DFT results

compound & space group & functional & remark & result \\
\hline
Mg$_2$Hg$_2$SeS$_3$ & Pm, monoclinic & DFT-HSE06 & - & max. Γ phonon freq. (computed cell) 346.1 cm-1; formation energy referenced to the Pmn21 phases of MgHgSe$_2$ and MgHgS$_2$ 15.06 meV/atom \\
SiGe & P2$_1$, monoclinic & DFT-PBEsol & - & max. Γ phonon freq. (computed cell) 472.2 cm-1; mixing energy relative to Ge and Si in the P43212 structure 24.64 meV/atom \\
K2Li2STe & P4mm & DFT-PBEsol & - & max. Γ phonon freq. (computed cell) 402.0 cm-1 \\
LaLuY$_2$O$_6$ & Pm, monoclinic & DFT-r2SCAN & - & max. Γ phonon freq. (computed cell) 585.2 cm-1; formation energy referenced to the P2/m phases of LaYO$_3$ and LuYO$_3$ 4.611 meV/atom \\
WHf$_2$O$_6$ & C2, monoclinic & DFT-PBEsol & - & max. Γ phonon freq. (computed cell) 989.3 cm-1 \\
Sr$_4$CdHgAs$_4$ & Cm, monoclinic & DFT-HSE06 & - & max. Γ phonon freq. (computed cell) 179.5 cm-1; formation energy referenced to the Cmc21 phases of Sr$_2$CdAs$_2$ and Sr$_2$HgAs$_2$ 0.081 meV/atom \\
LaZnP & Cmcm, orthorhombic & PET-OMat-S (machine-learned potential) & - & max. Γ phonon freq. (computed cell) 328.6 cm-1 \\
Ge2S3Se & P1 & rVV10 & doubtful: it relaxed to a cell whose proportions differ from the given one's by over 8% & max. Γ phonon freq. (computed cell) 401.9 cm-1 \\
Au3NbSe2STe & Cm & DFT-HSE06 & - & max. Γ phonon freq. (computed cell) 389.6 cm-1; formation energy referenced to the R3m phases of Au$_3$NbSe$_3$Te and Au$_3$NbS$_3$Te -1.425 meV/atom \\
CuGaSSe & I212121 & MACE-MPA-0 (machine-learned potential) & - & max. Γ phonon freq. (computed cell) 296.6 cm-1 \\
Cs$_3$NaMoWO$_8$ & P3m1, trigonal & DFT-r2SCAN & - & max. Γ phonon freq. (computed cell) 939.7 cm-1; formation energy referenced to the P$\bar{3}$m1 phases of Cs$_3$NaMo$_2$O$_8$ and Cs$_3$NaW$_2$O$_8$ 0.023 meV/atom \\
SiGe$_3$S$_8$ & P1, triclinic & HSE06+D3(BJ) & - & max. Γ phonon freq. (computed cell) 571.4 cm-1; formation energy referenced to the P21/c phases of SiS$_2$ and GeS$_2$ 0.697 meV/atom \\